{"formula": "low-density a-InGaZnO₄ (ρ = 4.75 g/cm³)", "case": "Zn atom (neighbours O at 1.89, 1.90 and 1.97 Å; H at 1.84 Å; nearest metal Zn at 2.80 Å; 1.84 Å from the defect) at an O vacancy holding two H (charge +2; as one H on metal and a hydroxyl; the missing O was bonded to 1 In and 3 Zn; nearest metals Zn at 1.9 Å, In at 1.9 Å, Zn at 2.0 Å, Zn at 3.1 Å and Zn at 3.2 Å)", "xc": "HSE06 ΔSCF on r²SCAN geometries", "remark": "not checked against measurements; a learned potential made the glass; without the cell's charged background, about 0.2 eV higher per unit of positive charge", "core-level Zn 2p binding-energy shift (relative to its element's mean in the defect-free film) [eV]": 0.02}